MACE-MPA-0 (machine-learned potential) gives a neutral missing Pt atom (v_Pt) in Pt2Si (I4/mmm, #139) (24-atom cell, Si-rich) (remark: doubtful) an E_form of 0.4 eV.
revPBE+D3(BJ) gives a neutral missing Se atom (v_Se) (4-fold site) in Bi2Se3O10 (C2/c, #15) (30-atom cell, from the pure elements) (remark: doubtful: it includes the strain energy of another functional's geometry) an E_form of 5.2 eV.
GGA-PBE gives a neutral O vacancy (site 3 of 3) in Ba2YCu3O8 (P4/mmm) (28-atom cell, from the pure elements) an E_form of -0.2 eV.
PET-OMat-S (machine-learned potential) gives a neutral Mg vacancy in SrMgSe2 (R-3m) (under -1.5% of biaxial strain in the (0001) plane ({111} on the underlying cubic axes), 28-atom cell, from the pure elements) an E_form of 4.5 eV.
PBE+D3(BJ) gives a neutral Se-on-Sn antisite in SnPt2Se6 (R-3) (36-atom cell, from the pure elements) an E_form of 1.7 eV.
GGA-PBEsol gives a neutral Se interstitial in zinc-blende BeSe (F-43m) (32-atom cell, Be-rich) (remark: doubtful) an E_form of 5.6 eV.
SCAN gives a neutral Ta vacancy in TaSe2 (P63/mmc) (24-atom cell, Se-rich) (remark: doubtful: it includes the strain energy of another functional's geometry) an E_form of 1.4 eV.
GGA-PBE gives a neutral Al vacancy (next to 3 As and 1 P) in Al3PAs2 (P3m1) (24-atom cell, from the pure elements) (remark: doubtful) an E_form of 3.9 eV.
r²SCAN predicts that a neutral missing O atom (v_O) (2-fold site) in SnHfSiGeO8 (I-4m2, #119) (24-atom cell, from the pure elements) (remark: doubtful) has an E_form of 6.0 eV.
GGA-PBE gives a neutral Mo-on-W antisite defect (Mo_W) in MoWN2 (P6_3/mmc, #194) (under +0.75% of biaxial strain in the (0001) plane (on the ordered crystal's own axes), 32-atom cell, from the pure elements) an E_form of -0.6 eV.
GGA-PBEsol predicts that a neutral Al vacancy (next to 4 P) in In2Al2P3As (P1) (under +0.5% of biaxial strain in the (001) plane (on the ordered crystal's own axes), 32-atom cell, from the pure elements) has an E_form of 4.9 eV.
PBE+D3 predicts that a neutral missing Se atom (v_Se) (site 3 of 4) in Ga2TeSe (P3m1, #156) (48-atom cell, from the pure elements) (remark: doubtful: it includes the strain energy of another functional's geometry) has an E_form of 3.1 eV.
PET-MAD-S 1.6 (machine-learned potential) gives a neutral Si-on-Sn antisite in Si3Ge2Sn (P3m1) (24-atom cell, from the pure elements) an E_form of -0.4 eV.
SevenNet-0 (machine-learned potential) gives a neutral missing O atom (v_O) in spinel Ga2ZnO4 (Fd-3m, #227) (28-atom cell, from the pure elements) an E_form of 5.4 eV.
r²SCAN predicts that a neutral O vacancy in Rh2O3 (R-3c) (40-atom cell, Rh-rich) (remark: doubtful: it includes the strain energy of another functional's geometry) has an E_form of 1.8 eV.
PET-OMat-S (machine-learned potential) gives a neutral W-on-Zr antisite defect (W_Zr) in cubic Laves phase W2Zr (24-atom cell, W-rich) an E_form of 1.1 eV.
r²SCAN gives a neutral Li vacancy in antifluorite Li2S (Fm-3m) (48-atom cell, S-rich) an E_form of 1.4 eV.
PET-OMat-S (machine-learned potential) gives a neutral Sn vacancy in SnGe2SeTe2 (P3m1) (24-atom cell, from the pure elements) an E_form of 0.8 eV.
GGA-PBEsol gives a neutral Hf-on-Ti antisite in HfTiS4 (Pc) (24-atom cell, from the pure elements) (remark: doubtful: it includes the strain energy of another functional's geometry) an E_form of -1.1 eV.
LDA gives a neutral P-on-As antisite defect (P_As) (site 4 of 4) in Ga5PAs4 (Cm, #8) (30-atom cell, from the pure elements) an E_form of -0.1 eV.
PET-OMat-S (machine-learned potential) gives a neutral missing Co atom (v_Co) in Ni3CoSi8 (P4/mmm, #123) (48-atom cell, from the pure elements) an E_form of 3.0 eV.
MS2 predicts that a neutral Si-on-N antisite defect (Si_N) (next to 3 Si) in Ge3Si3N8 (P-6, #174) (28-atom cell, from the pure elements) (remark: doubtful: it includes the strain energy of another functional's geometry) has an E_form of 7.7 eV.
LAK predicts that a neutral Ga-on-Sb antisite defect (Ga_Sb) (site 1 of 2) in Ga3AsSb2 (P3m1, #156) (24-atom cell, from the pure elements) (remark: doubtful: it includes the strain energy of another functional's geometry) has an E_form of 1.2 eV.
r²SCAN+rVV10 predicts that a neutral missing Sb atom (v_Sb) in ScGe2SbTe5 (P3m1, #156) (36-atom cell, from the pure elements) (remark: doubtful: it includes the strain energy of another functional's geometry) has an E_form of 1.3 eV.